First-principles data

FePt6Zn (space group P4/mmm) by r2SCAN meta-GGA => ⟨q_Bader⟩(Fe) 1.06 e, ⟨q_Bader⟩(Pt) -0.31 e, ⟨q_Bader⟩(Zn) 0.80 e
V12Co3Ni (space group Pmmm) by r2SCAN meta-GGA => ⟨q_Bader⟩(V) 0.53 e, ⟨q_Bader⟩(Co) -1.62 e, ⟨q_Bader⟩(Ni) -1.53 e
orthorhombic KEuPS₄ (space group Pnma) by r2SCAN+rVV10 => ⟨q_Bader⟩(K) 0.85 e, ⟨q_Bader⟩(Eu) 1.52 e, ⟨q_Bader⟩(P) 1.58 e, ⟨q_Bader⟩(S) -0.99 e
trigonal ZnNb₆S₈ (space group P3̄) by r2SCAN meta-GGA => ⟨q_Bader⟩(Zn) 0.35 e, ⟨q_Bader⟩(Nb) 1.40 e, ⟨q_Bader⟩(S) -1.09 e